[rVV10] ZrTl2Br6 in R-3, atomically thin sheet, 2 layers: computed bandgap energy = 2.51 eV
[r²SCAN] GaSiO3 in P-31m: average electron effective mass = 0.40 m0
[GGA-PBEsol] CrTa3C4 in P4/mmm, Mo-for-Cr substitution (MoCr), 1 in 4: unit-cell edge length a = 3.109 Å, c = 8.737 Å, average distance from the impurity site to the 6 nearest atoms = 2.218 Å, change in average atomic volume = 0.601 %
[GGA-PBEsol] In2Co in Fddd, (100) face, 5.2 Å film: average DOS within approximately ±0.2 eV of the Fermi level = 0.853 states/eV per atom, spin polarisation in the vicinity of the Fermi level = -38.04 %, maximum site-projected spin moment = 1.142 Bohr magnetons
[r²SCAN] La6Sn2NO in Fm-3m, Bi substituting for Sn, 1 in 8: substitutional energy = 0.06 eV
[GGA-PBEsol] TaYN2O in Pmc2_1, (110) face, 6.3 Å film: electron affinity (EA) = 4.03 eV
[r²SCAN] V3Ti2ZrC6 in P-1: unit-cell edge length a = 3.041 Å, cell parameter along the b axis = 5.279 Å, c = 8.038 Å
[r²SCAN] RbCrVCl6 in P312: volume = 28.2 A^3/atom
[DFT-LDA] Ni6Zn2C in Fm-3m, Al substituting for Zn, 1 in 8: average DOS within approximately ±0.4 eV of the Fermi level = 0.379 states/eV per atom
[r²SCAN] AuY5Se4 in I4/m: unit-cell edge length a = 9.171 Å, c = 5.829 Å, calculated density = 6.486 g/cm^3, nearest-neighbor distance averaged over all atoms = 2.870 Å, min. internuclear distance = 2.847 Å
[HSE] Pb4SnS4Se in Cm, (010) surface, 4.2 Å film: VBM depth below vacuum = 5.12 eV
[rev-vdW-DF2] Bi7SbO4S8 in I4mm: median ħω of optical transitions = 2.840 eV, ΔH_mix relative to Bi2OS2 (P4/nmm) and Sb2OS2 (P4/nmm) = 0.613 meV/atom, hole effective mass (harmonic mean over directions) = 0.548 m0